[PBEsol] CaYAgTe3 (space group Cmcm): mean atomic volume = 28.2 A^3/atom